1. Cd2HgS2Se (I-4m2): PBEsol calculated largest spacing between adjacent energy levels near the Fermi level 0.264 eV, calculated gap between the highest occupied and lowest unoccupied levels 0.264 eV
2. barium magnesium phosphide BaMg2P2 (I4/mmm), neutral magnesium vacancy (V_{Mg}), 45 atoms per supercell: HSE06 calculated largest spacing between adjacent energy levels near the Fermi level 1.226 eV
3. RuAsTe (P-1): r2SCAN calculated largest spacing between adjacent energy levels near the Fermi level 1.075 eV, calculated gap between the highest occupied and lowest unoccupied levels 1.075 eV
4. ordered Mg0.25Cd0.75S (P3m1), indium dopant on a magnesium site (In_{Mg}), substitution level 1/4: HSE06 calculated largest spacing between adjacent energy levels near the Fermi level 1.975 eV, calculated gap between the highest occupied and lowest unoccupied levels 0.000 eV